With r2SCAN + harmonic transition-state theory, we obtain for F migration by the interstitial mechanism in NiSi2 (space group Fm-3m) (remark: not checked against measurements; most of the impurity would be trapped at vacancies, so a measured diffusivity would be lower) a log10 of the diffusivity in m²/s (100 °C) of -19.0, a log10 of the diffusivity in m²/s (400 °C) of -13.3, a log10 of the diffusivity in m²/s (800 °C) of -10.7, an activation energy of diffusion (Arrhenius slope at 400 °C) of 0.95 eV and a log10 of the diffusion prefactor D0 in m²/s (400 °C) of -6.2.

With RPBE + harmonic transition-state theory on rescaled r2SCAN geometries and vibrations, we obtain for an additional Br atom in a-TaN (mean of per-cell values, not corrected for tunneling) (remark: not checked against measurements; a saddle's energy may be too low, if the glass itself settled; a site's energy may be too low, if the glass itself settled; a most stable site has a host atom moved to another place, and a lower one may have been missed; mostly host atoms move at a saddle, so the prefactor is poor; a cell of the glass isn't fully settled; the settled glass's own saddles weren't calculated, which makes the barrier unsure; for H in metallic glasses such barriers are mostly above the measured ones; a learned potential made the glass; may be off by several orders of magnitude) a log10 of the diffusivity in m²/s (25 °C) of -90.4, a log10 of the diffusivity in m²/s (100 °C) of -73.7 and a log10 of the diffusivity in m²/s (400 °C) of -44.1.